DFT results

r2SCAN meta-GGA predicts that near-interfacial V_O (F added) in Si4O5N2/Si(001) (0.6 Å from interface 2 on the Si side) (remark: one site in one model; a nearby site is lower; a lower state of another sort isn't counted; not checked against measurements) has an E_bind (EF at Si VBM, relative to interstitial F at 5.3 Å depth in Si, positive = bound) of 1.37 eV, a binding energy relative to interstitial F at a depth of 5.3 Å in the Si (positive if bound) with the Fermi level at Si midgap of 1.51 eV and an energy gained on trapping F from an interstitial site 5.3 Å deep in the Si with EF at the bottom of the Si conduction band of 1.79 eV.